First-principles data

Calculations on a-SiO2-Ta2O5-HfO2 (34.9 mol% HfO2 and 20.5 mol% Ta2O5, balance SiO2) with r²SCAN+rVV10 (remark: a learned potential made the glass) yield an average Born effective charge of Hf of 4.78 e, an average Born effective charge of O of -2.08 e, an average Born effective charge of Si of 3.62 e and an average Born effective charge of Ta of 5.29 e.
Calculations on a-Ta2O5-SiO2 (42.9 mol% Ta2O5, balance SiO2) with r²SCAN+rVV10 (remark: a learned potential made the glass) yield an average Born effective charge of O of -2.16 e, an average Born effective charge of Si of 3.84 e and an average Born effective charge of Ta of 5.77 e.
With r²SCAN+rVV10, we obtain for amorphous In60Sn35Ga5 oxide (remark: a learned potential made the glass) an average Born effective charge of Ga of 3.00 e, an average Born effective charge of In of 3.31 e, an average Born effective charge of O of -2.12 e and an average Born effective charge of Sn of 4.02 e.
Calculations on amorphous Si49B37Al14 oxynitride with 48% N with r²SCAN+rVV10 (remark: a learned potential made the glass) yield an average Born effective charge of Al of 2.77 e, an average Born effective charge of B of 2.09 e, an average Born effective charge of N of -2.11 e, an average Born effective charge of O of -1.81 e and an average Born effective charge of Si of 3.24 e.
With r²SCAN+rVV10, we obtain for amorphous Hf57Ba43 oxide (remark: a learned potential made the glass) an average Born effective charge of Ba of 2.74 e, an average Born effective charge of Hf of 4.48 e and an average Born effective charge of O of -2.38 e.
With r²SCAN+rVV10, we obtain for a-SiO2-B2O3-Y2O3 (23.8 mol% B2O3 and 8.6 mol% Y2O3, balance SiO2) (remark: a learned potential made the glass) an average Born effective charge of B of 2.25 e, an average Born effective charge of O of -1.66 e, an average Born effective charge of Si of 3.23 e and an average Born effective charge of Y of 3.50 e.
With r²SCAN+rVV10, we obtain for amorphous Si63Ca14Zn12Zr11 oxide (remark: a learned potential made the glass) an average Born effective charge of Ca of 2.39 e, an average Born effective charge of O of -1.78 e, an average Born effective charge of Si of 3.23 e, an average Born effective charge of Zn of 2.04 e and an average Born effective charge of Zr of 4.40 e.
Calculations on amorphous Si75Zr25 oxynitride with 14% N with r²SCAN+rVV10 (remark: a learned potential made the glass) yield an average Born effective charge of N of -2.25 e, an average Born effective charge of O of -1.91 e, an average Born effective charge of Si of 3.37 e and an average Born effective charge of Zr of 4.54 e.
With r²SCAN+rVV10, we obtain for a-Hf0.6Zr0.28Ti0.12O2 (remark: a learned potential made the glass) an average Born effective charge of Hf of 5.09 e, an average Born effective charge of O of -2.52 e, an average Born effective charge of Ti of 4.67 e and an average Born effective charge of Zr of 5.14 e.
Calculations on amorphous La51Ta49 oxide with r²SCAN+rVV10 (remark: a learned potential made the glass) yield an average Born effective charge of La of 4.31 e, an average Born effective charge of O of -2.44 e and an average Born effective charge of Ta of 5.39 e.
Calculations on a-Nb2O5-ZrO2-Y2O3-Sc2O3 (26.2 mol% Nb2O5, 15.4 mol% Y2O3 and 12.3 mol% Sc2O3, balance ZrO2) with r²SCAN+rVV10 (remark: a learned potential made the glass) yield an average Born effective charge of Nb of 5.68 e, an average Born effective charge of O of -2.47 e, an average Born effective charge of Sc of 3.83 e, an average Born effective charge of Y of 4.13 e and an average Born effective charge of Zr of 5.16 e.
With r²SCAN+rVV10, we obtain for a-AlO0.6N0.6 (remark: a learned potential made the glass) an average Born effective charge of Al of 2.65 e, an average Born effective charge of N of -2.35 e and an average Born effective charge of O of -2.07 e.
Calculations on a-Hf0.83Lu0.12Al0.05O0.77N0.77 with r²SCAN+rVV10 (remark: a learned potential made the glass) yield an average Born effective charge of Al of 2.82 e, an average Born effective charge of Hf of 4.80 e, an average Born effective charge of Lu of 3.74 e, an average Born effective charge of N of -3.30 e and an average Born effective charge of O of -2.70 e.
Calculations on amorphous Sn51In49 oxide with r²SCAN+rVV10 (remark: a learned potential made the glass) yield an average Born effective charge of In of 3.35 e, an average Born effective charge of O of -2.11 e and an average Born effective charge of Sn of 4.03 e.
Calculations on a-Ti0.91Si0.09O2 with r²SCAN+rVV10 (remark: a learned potential made the glass) yield an average Born effective charge of O of -2.58 e, an average Born effective charge of Si of 4.03 e and an average Born effective charge of Ti of 5.27 e.
Calculations on a-Ge0.3P0.1Se0.2S0.4 with r²SCAN+rVV10 (remark: a learned potential made the glass) yield an average Born effective charge of Ge of 2.49 e, an average Born effective charge of P of 0.84 e, an average Born effective charge of S of -1.45 e and an average Born effective charge of Se of -1.23 e.
Calculations on a-SiO2-La2O3-Al2O3 (23.1 mol% La2O3 and 5.1 mol% Al2O3, balance SiO2) with r²SCAN+rVV10 (remark: a learned potential made the glass) yield an average Born effective charge of Al of 2.72 e, an average Born effective charge of La of 3.97 e, an average Born effective charge of O of -1.93 e and an average Born effective charge of Si of 3.23 e.
With r²SCAN+rVV10, we obtain for amorphous Al2O3/B2O3-doped SiO2 (6.6 mol% Al2O3 and 3.9 mol% B2O3) (remark: a learned potential made the glass; the cells have voids) an average Born effective charge of Al of 2.59 e, an average Born effective charge of B of 2.17 e, an average Born effective charge of O of -1.60 e and an average Born effective charge of Si of 3.18 e.
With r²SCAN+rVV10, we obtain for a-Si0.45H0.4N0.15 (2.065 g/cm3) (remark: a learned potential made the glass) an average Born effective charge of H of -0.51 e, an average Born effective charge of N of -2.74 e and an average Born effective charge of Si of 1.37 e.
With r²SCAN+rVV10, we obtain for an amorphous solid of 32.9% BaO, 13.3% Bi2O3, 53.8% SiO2 by moles (remark: a learned potential made the glass) an average Born effective charge of Ba of 2.73 e, an average Born effective charge of Bi of 3.58 e, an average Born effective charge of O of -1.97 e and an average Born effective charge of Si of 3.18 e.
With r²SCAN+rVV10, we obtain for a-Ta2O5-GeO2-SiO2-Nb2O5 (31.2 mol% SiO2, 20.1 mol% Ta2O5 and 9.7 mol% Nb2O5, balance GeO2) (remark: a learned potential made the glass; the cells have voids) an average Born effective charge of Ge of 3.63 e, an average Born effective charge of Nb of 5.45 e, an average Born effective charge of O of -2.05 e, an average Born effective charge of Si of 3.76 e and an average Born effective charge of Ta of 5.67 e.
With r²SCAN+rVV10, we obtain for amorphous Zn63Ga37 oxide (remark: a learned potential made the glass) an average Born effective charge of Ga of 2.83 e, an average Born effective charge of O of -1.99 e and an average Born effective charge of Zn of 2.08 e.
Calculations on a-Ge44Se38Te18 with r²SCAN+rVV10 (remark: a learned potential made the glass) yield an average Born effective charge of Ge of 2.20 e, an average Born effective charge of Se of -1.88 e and an average Born effective charge of Te of -1.41 e.
Calculations on amorphous Zr90Ba10 oxynitride with 40% N with r²SCAN+rVV10 (remark: a learned potential made the glass) yield an average Born effective charge of Ba of 2.90 e, an average Born effective charge of N of -3.40 e, an average Born effective charge of O of -2.74 e and an average Born effective charge of Zr of 4.96 e.
With r²SCAN+rVV10, we obtain for a-Al2O3-ZrO2-MgO (37.1 mol% ZrO2 and 20 mol% MgO, balance Al2O3) (remark: a learned potential made the glass) an average Born effective charge of Al of 2.82 e, an average Born effective charge of Mg of 2.11 e, an average Born effective charge of O of -2.05 e and an average Born effective charge of Zr of 4.67 e.
Calculations on a-PbO-Al2O3-La2O3-TeO2 (22.4 mol% PbO, 8.8 mol% Al2O3 and 8.8 mol% La2O3, balance TeO2) with r²SCAN+rVV10 (remark: a learned potential made the glass) yield an average Born effective charge of Al of 2.98 e, an average Born effective charge of La of 4.31 e, an average Born effective charge of O of -2.16 e, an average Born effective charge of Pb of 3.09 e and an average Born effective charge of Te of 3.73 e.
With r²SCAN+rVV10, we obtain for a-Ta2O5-TiO2-SiO2 (37 mol% Ta2O5 and 13.7 mol% SiO2, balance TiO2) (remark: a learned potential made the glass) an average Born effective charge of O of -2.49 e, an average Born effective charge of Si of 4.11 e, an average Born effective charge of Ta of 6.34 e and an average Born effective charge of Ti of 5.04 e.
With r²SCAN+rVV10, we obtain for amorphous C90B5N5 at 3.092 g/cm³ (remark: a learned potential made the glass) an average Born effective charge of B of 1.07 e, an average Born effective charge of C of 0.02 e and an average Born effective charge of N of -1.43 e.
Calculations on a-Ta2O5-Al2O3 (28 mol% Al2O3, balance Ta2O5) with r²SCAN+rVV10 (remark: a learned potential made the glass) yield an average Born effective charge of Al of 3.26 e, an average Born effective charge of O of -2.29 e and an average Born effective charge of Ta of 5.78 e.
With r²SCAN+rVV10, we obtain for amorphous Sb26Ge20S49Se5 (remark: a learned potential made the glass) an average Born effective charge of Ge of 2.46 e, an average Born effective charge of S of -1.90 e, an average Born effective charge of Sb of 2.00 e and an average Born effective charge of Se of -1.67 e.
With r²SCAN+rVV10, we obtain for a-Si0.81La0.1B0.09O0.32N1.06 (remark: a learned potential made the glass) an average Born effective charge of B of 2.05 e, an average Born effective charge of La of 3.97 e, an average Born effective charge of N of -2.38 e, an average Born effective charge of O of -2.09 e and an average Born effective charge of Si of 3.22 e.
Calculations on a-Zr0.64Y0.36O0.73N0.73 with r²SCAN+rVV10 (remark: a learned potential made the glass) yield an average Born effective charge of N of -3.34 e, an average Born effective charge of O of -2.73 e, an average Born effective charge of Y of 3.88 e and an average Born effective charge of Zr of 4.72 e.